DFT results

crystal & symmetry & functional & principal component of the electric field gradient at the strontium site [×10²¹ V/m²] & EFG asymmetry (Sr) & Sr NQCC (absolute value) [MHz] & Sr NQR frequency ν$_{NQR}$ (highest line) [MHz] & principal component of the electric field gradient at the copper site [×10²¹ V/m²] & EFG asymmetry (Cu) \\
\hline
SrCuSbSe$_{3}$ & P2$_{1}$/m & r²SCAN+rVV10 & 1.79 & 0.65 & 13.2 & 2.12 & 1.93 & 0.25 \\